Formula & Space group & Case & Method & Remark & Result \\
\hline
RuAl (CsCl prototype), Σ5 (210)[001] symmetric tilt GB, Ti on Ru site & - & one solute per 1.19 nm² of boundary area & RPBE & not checked against measurements & lowest segregation energy, referenced to a substitutional site in bulk RuAl (negative values favour segregation) -1.78 eV \\
α-quartz SiO$_{2}$ & - & Li$_\text{i}$-N$_\text{O}$ associate, charge +1, spin 1/2, about C1 symmetry, nucleus: O with 2 Si at 1.59 to 1.62 Å, 2.75 Å from the atom with the most spin & DD-PBE0 on HSE06 geometries & - & isotropic hyperfine parameter a for ¹⁷O -1.93 MHz; uniaxial hyperfine constant b of the oxygen-17 nucleus (A∥ = a + 2b) -4.29 MHz; e²qQ/h for ¹⁷O -5.36 MHz; integrated spin magnetization in the atom's Voronoi volume 0.021 electrons \\
hydroxylated ($\bar{1}$11)-oriented monoclinic HfO$_{2}$ surface with 2.3 × 10¹⁴ terminal and 2.3 × 10¹⁴ bridging OH per cm² & - & band of the O-H stretch of OH bonded to Hf (one mode per cell) at the reacting site before the step O-H* + AlEt3 → O-AlEt2* + C2H6, lateral cell size 1.3 nm² & rev-vdW-DF2 & such values missed their lab check in r2SCAN+rVV10 & harmonic frequency 3684 cm⁻¹ \\
Ta(NtBu)(NEt2)3 adsorbed on Si(100)-(2×1), with one F on each dimer atom & - & undissociated, 0.42 molecules/nm² & r2SCAN+rVV10 & at best metastable, as a reacted form is lower in r2SCAN+rVV10 & shortest Ta(adsorbate)-F(surface) bond length 2.32 Å; shortest N(adsorbate)-Si(surface) bond length 1.87 Å; largest change in tantalum-nitrogen bond length on adsorption 0.355 Å; largest change in carbon-nitrogen bond length on adsorption 0.030 Å; largest change in carbon-hydrogen bond length on adsorption -0.013 Å \\
NiSi$_{2}$ & Fm$\bar{3}$m, cubic & one extra Al atom, kick-out configuration on an Si site & LAK + defect scattering theory & not checked against measurements; the real crystal may never be dilute in its defects; less reliable, as a host atom has left its site & residual resistivity per atomic percent in the dilute limit 28.5 μΩ cm per at.% \\
fluorinated α-Al2O3(0001), with 10.2 F per nm² & - & reaction Al(CF3COO)* + 2 F* → Al vacancy + AlF2(CF3COO)(g) at a top Al atom (originally bonded to 3 F and 3 O), in a rebuilt form of the surface, 1.37 nm² cell & r2SCAN+rVV10 & not checked against measurements; the surface has many rebuilt forms, and lower ones may exist & etch product desorption energy 5.55 eV \\
bare Pt(111) substrate & - & ordered monolayer of the thiol C12H23F3S (R-SH → RS* + ½ H2, R = 12,12,12-trifluorododecyl), 5 molecules/nm², 1 per cell & optB88-vdW on rev-vdW-DF2 geometries & not checked against measurements & per-molecule reaction energy ΔE$_{r}$ (from the uncoated surface and gaseous reactant, ΔE$_{r}$ < 0 favorable) -2.71 eV \\
4H-SiC & - & S$_\text{C}$-Ge$_\text{Si}$ associate, on the C h site and the Si h site, net spin polarization 1 μB in the +1 charge state and 0 μB in the 0 charge state & DFT-r2SCAN & the pair isn't bound at some charges; such barriers missed their lab check, and real ones can be far lower & ΔE$_{b}$ for electron capture, q = +1 (classical, from potential energy curves along the configuration coordinate) 0.00 eV; Marcus electron-capture barrier, q = +1 0.01 eV; E$_{b}$,p (classical, CC diagram, q = 0 before capture) 1.49 eV; Marcus-theory energy barrier to hole capture, initial charge 0 2.42 eV \\
InP & - & P$_\text{In}$-N$_\text{P}$ associate, charge +1, spin 1/2, about C3v symmetry, nucleus: N with 3 In at 2.21 Å, part of the defect and with the most spin & DFT-HSE06 & this charge is never the stable one & a$_{iso}$(¹⁴N) 36.3 MHz; ¹⁴N dipolar HFCC A$_{dip}$ (A∥ = A$_{iso}$ + 2A_dip) 37.8 MHz; quadrupolar coupling constant C$_{Q}$ for nitrogen-14 2.82 MHz; asymmetry parameter of the electric-field-gradient (EFG) tensor 0.00; integrated spin magnetization in the atom's Voronoi volume 0.874 electrons; net s-electron spin within the atom's projector augmented-wave sphere 0.024 electrons \\
CH3N(CH2)CH2 adsorbed on Al/Cu-terminated η2-CuAl(001) (axes b < c < a) & - & - & rev-vdW-DF2 & - & shortest adsorbate-to-substrate C–Al bond distance 2.05 Å; shortest adsorbate-to-substrate N–Al bond distance 2.06 Å; max. C-N bond length (adsorbate) 1.52 Å \\
InGaZnO4 & P2/m & vacancy of In next to interstitial H, with its cations ordered, on the In site with 6 O neighbours at a mean 2.19 Å, net spin 1 μB at charge +1 and 0 μB at charge 0 & DFT-HSE06 & one charge is never the lowest (negative U) & (0/1+) charge transition level above the VBM 1.45 eV; donor ionization energy (0/1+) 1.57 eV \\
clean Cu$_{2}$O(111) & - & surface Cu atom (bonded to 2 O, and to Cl of the adsorbate; level with the adsorbate-free surface's top heavy atom) beside reacted Si2Cl6 (split into Cl4Si2 (on Cu and O) and 2 × Cl (on Cu)), adsorbed at an areal density of 0.81/nm² & r2SCAN+rVV10 & another termination may be more stable; the surface is metastable, as it has a lower form; other products may be lower & shortest Cu–O bond length 1.89 Å; longest Cu–O bond length 1.96 Å; surface–adsorbate Cu–Cl bond length 2.49 Å \\
unsupported (111) nanosheet comprising 6 cationic layers of m-ZrO$_{2}$ (P21/c) & - & without passivation, 1 Ge_Zr per 49 Å² cell, dopants in the first subsurface cation plane & one-shot HSE06 on r2SCAN+rVV10 orbitals and geometries & the same calculation in r2SCAN+rVV10 missed its lab check & E$_{seg}$(Ge) vs. slab center, negative means segregation is favored -0.404 eV per Ge \\
clean Ge(001) 2×1 & - & reaction AsCl3(g) → AsCl2* + Cl* (dissociative adsorption; the two halves go to the two atoms of one dimer) at whichever two nearby dimer atoms give the lowest path (bare Ge and bare Ge), 2.56 nm² slab cell & HSE06-D3(BJ)//r2SCAN+rVV10 & r2SCAN+rVV10 missed its lab check on barriers & activation energy from the adsorbed state 0.03 eV; transition state energy with respect to the isolated reactants -0.70 eV; activation energy of the reverse reaction 2.00 eV; overall energy barrier (largest rise from any state to a later one) 0.03 eV \\
GaN & - & Sc$_\text{Ga}$-Fe$_\text{Ga}$ associate, charge 0, spin 5/2, about C1 symmetry, nucleus: Sc with 4 N at 2.05 to 2.07 Å, part of the defect, 3.21 Å from the atom with the most spin & DD-PBE0 on HSE06 geometries & - & integrated spin magnetization in the atom's Voronoi volume 0.025 electrons \\
AlSb & F$\bar{4}$3m, cubic & oxygen on the antimony sublattice at the Al-core 90° Shockley partial dislocation, Burgers vector 1/6⟨112⟩, line along ⟨110⟩, glide plane (111), core structure: glide set, with the double-period reconstruction, one defect per 17.5 Å of line & dielectric-dependent r2SCAN hybrid on r2SCAN geometries & the same calculation in r2SCAN missed its lab check in Si; the core shifts or is rebuilt, so it depends on the defects' spacing; includes the potential of a charged line, which depends on the cell & E$_{b}$ to the dislocation (E$_{b}$ > 0 attractive), E$_{F}$ at midgap, q$_{core}$ = +1, q$_{bulk}$ = -1 1.02 eV \\